Computed values

formula  symmetry  system  theory  remark  result
TaWN2  Pc, monoclinic  -  MACE-MPA-0 (machine-learned potential)  -  volume 10.5 Å^3/atom
Mn4Co5Ni  P4/mmm, tetragonal  neutral nickel vacancy, pure-element reservoirs, 40-atom supercell  BEEF-vdW  doubtful: it includes the strain energy of another functional's geometry  energy of formation 1.41 eV
sodium orthotitanate  P-1, triclinic  neutral sodium vacancy (site 2 of 4), pure-element reservoirs, 36-atom supercell  r²SCAN+rVV10  -  energy of formation 4.36 eV
Zr4NiGa  I422  (100) surface, 13.3 Å film  r²SCAN+rVV10  -  work function 3.14 eV
CoNiCuAl3  P4mm, tetragonal  (110) face, 4.1 Å thin film  SOGGA  doubtful: it includes the strain energy of another functional's geometry  γ_surf 2.02 J m⁻²
Hf3Sn2Se5Te5  P1, triclinic  neutral tellurium vacancy (site 3 of 5), 30-atom host supercell  HISS  -  mean density of states in a window of roughly ±0.4 eV centred on EF 0.155 states/eV per atom
Ir2NiO6  P42/mnm, tetragonal  -  PBEsol+DMFT  -  largest screened d-shell local moment in the paramagnetic phase 1.108 μB; instantaneous d-shell moment (maximum over sites) 1.536 μB; m*/m_band 2.144
RuNiAl12  Amm2, orthorhombic  -  r²SCAN-L  -  mean density of states in a window of roughly ±0.4 eV centred on EF 0.396 states/eV per atom
Mg3RhCu2In3  -  (10-10) film, about 13 Å thick (on the ordered crystal's own axes), with Cd for the outermost In  DFT-HSE06  -  mean density of states in a window of roughly ±0.2 eV centred on EF 0.330 states/eV per atom
GeSi7  C2/m  -  DFT-r2SCAN  -  a-axis lattice constant 8.463 Å; cell parameter along the b axis 4.934 Å; c 8.723 Å; density 2.590 g/cm^3; average nearest-neighbor distance ⟨dNN⟩ 2.453 Å; avg. distance from Ge to its 6 NNs 2.563 Å
Chevrel phase PuMo6Se8  R-3, rhombohedral  neutral selenium vacancy (3-fold site), pure-element reservoirs, 30-atom supercell  DFT-PBEsol  -  energy of formation 2.96 eV
delafossite ScCuO2  R-3m  Ge substituting for O, 1 in 14  DFT-HSE06  -  substitutional energy 8.20 eV
Ti3VFe4  P4/mmm  (110) surface, 6.1 Å film  DFT-r2SCAN  doubtful  work function 4.48 eV
RhPt2Ge4  C2/m, monoclinic  -  PBEsol+DMFT  -  calculated bandgap 0.00 eV
PdZn3  C2/m, monoclinic  neutral zinc vacancy (site 3 of 3), 32-atom host supercell  DFT-PBEsol  -  mean density of states in a window of roughly ±0.4 eV centred on EF 0.309 states/eV per atom
hexagonal pentavanadium trisilicide  -  -  r²SCAN+rVV10  -  mean density of states in a window of roughly ±0.4 eV centred on EF 0.699 states/eV per atom; spin polarisation near the Fermi level 8.52 %; highest spin magnetic moment among all atomic sites 0.769 μB